Simulation summary

dissociation of adsorbed 1,3-cyclohexadiene into adsorbed cyclo[CCHCH₂CH₂CHCH] and adsorbed H on Co(0001), chd: 1,3-cyclohexadiene; RPBE//rev-vdW-DF2 (remark: not checked against measurements); reaction energy relative to isolated adsorbed species, without coadsorbate interactions 0.22 eV
RhAl (rhodium aluminide) [Pm3̄m], freestanding [110]-oriented nanowire, 0.98 nm in diameter,, modeled as a periodic Al₁₂Rh₁₂ cell of 24 atoms; r2SCAN meta-GGA (remark: not checked against measurements); E − E_bulk per atom at 0 K 0.843 eV atom⁻¹; surface excess energy based on nominal area at 0 K 2.50 J m⁻²
reaction Ru(dmbd)(CO)3* → Ru(CH3C(CH)C(CH2)CH3)(CO)3* + H* on Ru(10-11), dmbd: 2,3-dimethylbutadiene; rev-vdW-DF2 (remark: this method puts whole depositions too far uphill); reaction energy relative to isolated adsorbed species, without coadsorbate interactions -0.53 eV
the gas-phase dissociative electron attachment e⁻ + LuOCl → LuCl⁻ + O; CCSD(T)//ωB97X-D3(BJ) (remark: not checked against measurements); thermochemical threshold at 0 K 5.06 eV
gaseous Ru(C2H4)(CO), name: carbonyl(ethylene)ruthenium; CCSD(T)//ωB97X-D3(BJ) (remark: not checked against measurements); vertical photodetachment energy of the anion 1.69 eV
gaseous WCp2, name: bis(cyclopentadienyl)tungsten; PBE0-D3(BJ)//ωB97X-D3(BJ) (remark: the singlet is spin-contaminated, so the true gap is probably about twice this); singlet–triplet splitting ΔE_ST (singlet minus triplet, no ZPE) 0.17 eV
amorphous InGaZnO4 of low density (5.53 g/cm³), Zn atom (neighbours O at 1.94, 1.97, 2.04, 2.18 and 2.26 Å; nearest metal Zn at 2.81 Å; 4.53 Å from the defect) at an O vacancy (charge +1; the missing O was bonded to 1 In, 1 Ga and 1 Zn; nearest metals Ga at 1.9 Å, In at 2.1 Å, Zn at 2.7 Å, Zn at 2.8 Å and Zn at 3.4 Å); r2SCAN meta-GGA (remark: not checked against measurements; a learned potential made the glass; it may ionize in a larger cell; the isotropic part lacks core polarization; this form is never the stable one in HSE06); isotropic HFCC of ⁶⁷Zn 25.9 MHz; ⁶⁷Zn hyperfine coupling A_xx (smallest-magnitude principal value) 24.7 MHz; intermediate-magnitude ⁶⁷Zn A-tensor principal component 25.3 MHz; principal ⁶⁷Zn HFCC (largest in magnitude) 27.6 MHz
Na interstitial in a-CaMgSi₂O₆, in charge state +1, mean value across supercells; DD-PBE0 on r²SCAN geometries (remark: not checked against measurements; a learned potential made the glass); E_m for migration 10 Å away from the lowest-energy site 1.84 eV
interstitial oxygen in amorphous indium gallium oxide (In:Ga = 1:1), at a site where it rests at charge 0 as a peroxide ion, with O bonded to Ga at 1.97 Å, In at 2.23 Å, In at 2.53 Å, and O bonded to Ga at 1.85 Å, In at 2.34 Å; HISS (remark: a learned potential made the glass; not checked against measurements, and a related check on crystals missed; a single hole may be bound too weakly; one site in one model); transition level ε(0/1-) measured down from the CBM 0.26 eV; transition level ε(1-/2-) measured down from the CBM 2.28 eV; transition level ε(0/1-) measured from the VBM 3.28 eV; transition level ε(1-/2-) measured from the VBM 1.25 eV
alpha-AlF₃ (011̄2) slab with one surplus AlF₃ formula unit on the surface, reaction AlI* + F* + SiI4(g) → AlI2* + SiFI3(g) at the added Al atom (originally bonded to 5 F), 1.92 nm² slab cell; rev-vdW-DF2//r²SCAN+rVV10 (remark: not checked against measurements; a state may be metastable); ΔE of ligand uptake 0.06 eV
cubic zinc(II) selenide, chromium interstitial defect (Crᵢ), each chemical potential set to the energy per atom of the pure element; rev-vdW-DF2 with HSE06 band edges (remark: a lower state may be missing; not checked against measurements); defect formation energy E^f for a mid-gap Fermi level 2.22 eV; equilibrium charge state for a mid-gap Fermi level 1 e
gas-phase reaction SiCp(NMe2)3 → SiCp(NMe2)2 + NMe2; PBE0-D3(BJ) (remark: not checked against measurements); bond dissociation energy at 298 K (as an enthalpy) 379.4 kJ/mol; ΔS of reaction at T = 298 K and p = 1 bar 212 J/(mol K)
monoanion [WO₃(H₃SiO₄)]⁻ in water solution, tetrahedral, singlet, ligand bound by 1 O, protonated at O ×3; ligand, in any protonation state: silicate; B3LYP-D4/C-PCM with no outer waters; W–O bond distance to the ligand 1.906 angstrom; W–O(oxo) bond distance 1.762 angstrom
gaseous [Al(tBu)3]2; PBE0-D3(BJ); molecular dipole 0.01 D; orbital energy of the HOMO -6.40 eV; computed E_LUMO − E_HOMO 6.10 eV; vibrational zero-point energy 1907.3 kJ/mol; S°(298 K) 934 J/(mol K); harmonic wavenumber of the strongest infrared band 2993 1/cm
CuAu-ordered Ga₀.₅Al₀.₅As [P4̄m2], hydrogen-on-arsenic substitution (H_{As}), atomically ordered alloy; r2SCAN meta-GGA; Bader charge of the H atom in charge state +2 -0.80 e; Bader charge of the H atom in charge state 0 -0.83 e; Bader charge of the H atom in charge state -2 -0.85 e
methylated a-SiO₂ (SiOCH model) with 2.8 Si-CH₃ and 1.4 OH per nm², reaction C-H* + RuO4 → C-(RuO4·H)* at a full inhibitor layer of octylphosphonic acid (bound by OctPO3H2 + OH* → PC8H18O3* + H2O; 0.7 per nm²), in-plane cell area 1.45 nm²; rev-vdW-DF2//r²SCAN+rVV10 (remark: not checked against measurements; an unconfirmed saddle; one patch of a glass that a learned potential made; the slab may have a lower form); saddle-point energy relative to the isolated reactants 0.82 eV; surface reaction barrier starting from the adsorbed state 1.12 eV; transition-state energy difference between the inhibited and uninhibited surfaces (inhibited − uninhibited, each at its best site) 0.00 eV
a-HfO₂-coated WS₂ monolayer, Hf atom (bonded to 6 O at 1.96 to 2.17 Å; 5.2 Å into the amorphous HfO2 from the interface) in a stack; HSE06 on HSE06+D3(BJ) geometries (remark: one small model of the interface); ground-state IAO charge of Hf 1.50 e
an O vacancy in amorphous Ga-Zn oxide (Ga:Zn = 1:5), 150-atom sample no. 6, Fermi level at the conduction band minimum, against ½O2; HSE06 hybrid DFT (remark: a learned potential made the glass; not checked against measurements); minimum formation energy among the sites for charge 0 2.72 eV
gas-phase dissociative ionization e⁻ + SiMeF3 → SiMeF2⁺ + F + 2 e⁻; ωB97M-V//ωB97X-D3(BJ) (remark: not checked against measurements); thermochemical threshold at 0 K 14.60 eV
WC (tungsten monocarbide) [P6̄m2], freestanding [101̄0]-oriented nanowire, 1.19 nm in diameter,, 54-atom W₂₇C₂₇ repeat unit, axial transport at 300 K; PBEsol on rescaled r²SCAN geometries (remark: not checked against measurements; the k-mesh may miscount a channel); Sharvin conductance at a Fermi-level offset of -0.2 eV 2.35 G₀; Sharvin conductance at a Fermi-level offset of -0.1 eV 2.73 G₀; Sharvin conductance at a Fermi-level offset of +0.1 eV 2.80 G₀; Sharvin conductance at a Fermi-level offset of +0.2 eV 3.06 G₀
chlorinated monoclinic HfO2(-111), with 2.3 terminal Cl and 6.9 bridging Cl per nm², recoil ejection of Cl from the surface, kick 25° from the outward normal at a random open azimuth to the Cl atom, which has 1 Cl-Hf bond to the surface and is outermost, 1.31 nm² cell at 0 K; r²SCAN+rVV10 on r²SCAN geometries (remark: not checked against measurements); unrelaxed removal energy of neutral Cl (all atoms fixed) 5.44 eV
sinoite (disilicon dinitride oxide), phosphorus-hydrogen pair (P_{Si}–Hᵢ), charge -1, spin 1/2, about C1 symmetry, nucleus: Si with 1 O at 1.64 Å and 3 N at 1.70 to 1.72 Å, 2.73 Å from the atom with the most spin; HSE06 hybrid DFT (remark: this charge is never the stable one; the isotropic part lacks core polarization); Si-29 contact hyperfine constant -20.5 MHz; axial component b of the ²⁹Si hyperfine tensor (A∥ = a + 2b) -1.76 MHz
interstitial hydrogen near the interface of SiO₂ with Si₀.₇₅Ge₀.₂₅(001) pseudomorphically strained to Si, 0.9-Å depth in Si₀.₇₅Ge₀.₂₅ relative to interface 2, 2 Si first neighbours at q = +1 versus 1 at q = -1; HSE06 hybrid DFT (remark: one site in one model); net spin magnetic moment in charge state +1 0.00 μ_B; closest-neighbor bond length of the H atom, to Si, charge state +1 1.6 angstrom; IAO-based partial atomic charge on H at total charge +1 -0.17 e
Si0.5Ge0.5(100)-(2×1), with one F on each dimer atom, etch step (*Si)SiF3 + *Ge-F → *Si + *Ge + SiF4(g) (SiF4 leaving, with a neighbour's F; once the site has reacted with 2 F2), at a site where one Si atom starts bonded to F at 1.56, F at 1.59, F at 1.60, Si at 2.34 Å, 1.22 nm² cell; transition-state theory on RPBE//r²SCAN+rVV10 (remark: r2SCAN+rVV10 missed its lab check on barriers; one random arrangement of the alloy); log10 k for crossing the barrier at 25 °C (k in s⁻¹) 3.5; log10 k for crossing the barrier at 250 °C (k in s⁻¹) 7.6; log10 k for crossing the barrier at 600 °C (k in s⁻¹) 9.8
MoSi₂ (moly disilicide) [I4/mmm], slip by 1/2[11̄1] on the (110) plane, 2.33 Å between the planes across the cut, 3% out-of-plane tensile strain, constant-stress enthalpy including the work term of the normal load; r2SCAN meta-GGA (remark: not checked against measurements); unstable SFE with out-of-plane relaxation only 2151 mJ/m²; u_max/u_slip on the γ-line, with relaxation only perpendicular to the slip plane 0.27; peak restoring shear stress from the GSFE curve, normal-only relaxation 26.99 GPa
a-In–Ga–Zn–O with cation ratio In:Ga:Zn = 3:1:1, O atom (bonded to 2 In and 2 Zn; 2.50 Å from the defect) at interstitial H (charge -1; as H on metal; nearest metals Zn at 1.6 Å, Zn at 1.7 Å, In at 2.6 Å, In at 2.7 Å and In at 3.5 Å); HSE06 on r²SCAN geometries (remark: such values missed their lab check; a learned potential made the glass; usually not the lowest form at this charge; includes a lasting rearrangement of the glass); ¹⁷O quadrupole coupling constant (C_Q) 2.57 MHz
gaseous HtBu-amd, name: N,N'-di-tert-butylacetamidine; binary-encounter-Bethe (BEB) theory on Hartree-Fock orbitals with an ωB97M-V threshold (remark: not checked against measurements); energy of the electron-impact ionisation cross-section maximum 76 eV
carbon grain-boundary diffusion along the CSL Σ5 (310)[001] symmetric tilt boundary in face-centred cubic rhodium; r2SCAN meta-GGA (remark: this method missed its lab check); E_a along [001], with any defect formation energy included 0.76 eV; E_a along [13̄0], with any defect formation energy included 0.94 eV; activation energy in the easiest direction minus the bulk value -0.86 eV; Q_gb − Q_v + E_seg (minimum over directions, E_seg < 0 for segregation) -1.72 eV
clean W(110), H2 adsorbed on a full inhibitor layer of butanethiol (bound by BuSH → C4H9* + S* + ½ H2; 2.7 per nm²), in-plane cell area 1.48 nm²; transition-state theory on r²SCAN+rVV10 (remark: this method missed its lab check on layers' densities and losses); log10(A_des / s⁻¹) for molecular desorption at 250 °C 12.1; log10 of the first-order rate constant for molecular desorption in s⁻¹ at 150 °C 12.2; log10 of the first-order rate constant for molecular desorption in s⁻¹ at 250 °C 12.2; log10 of the first-order rate constant for molecular desorption in s⁻¹ at 350 °C 12.2; log10 of the first-order rate constant for molecular desorption in s⁻¹ at 450 °C 12.2
elemental silicon-I, vanadium interstitial defect, charge +2, spin 3/2, about Td symmetry, nucleus: V with 10 Si at 2.47 to 2.76 Å, part of the defect and with the most spin; DD-PBE0 on HSE06 geometries; spin-up minus spin-down electron count in the atom's Voronoi cell 2.151 electrons
O vacancy with 2 added H near the a-SiO₂/a-InGaZnO₄ interface (model 2), d_int = 1.2 Å (in a-InGaZnO₄, from interface #1); HSE06 hybrid DFT (remark: one site in one model; the passivant doesn't stay bonded at the defect; the defect moves or rebonds away from this site); net spin magnetic moment in charge state +4 0.00 μ_B
Si2=N• dangling bond near the Si₃N₄/Si(001) interface, d_int = 1.4 Å (in a-Si₃N₄, from interface #2); HISS (remark: one site in one model; one charge is only metastable; the glass itself may hold the carrier; the same calculation in HSE06 missed its lab check); (0/-1) charge transition level above the Si VBM -0.15 eV